Simulation summary

aluminum(111) deposited on Sr-terminated orthorhombic perovskite-structured strontium stannate (010) by r2SCAN+rVV10 with HSE06 band edges → electron barrier -0.35 eV
monolayer WSe2 on Au(100) by r2SCAN+rVV10 with HSE06 band edges (remark: this method failed a lab check: a barrier's change between two contacts, against spectra) → electron barrier 0.893 eV, hole barrier 0.857 eV
P63/mcm Mn5Ge3(0001) on P-3m1 SrZn2P2(0001) by r2SCAN+rVV10 with HSE06 band edges (remark: this method failed a lab check: a barrier's change between two metals on one substrate) → electron barrier 1.19 eV, hole barrier 0.26 eV
YIn/H-terminated diamond(111) interface by r2SCAN with HSE06 band edges (remark: this method failed its lab check) → electron barrier 3.04 eV, hole barrier 2.26 eV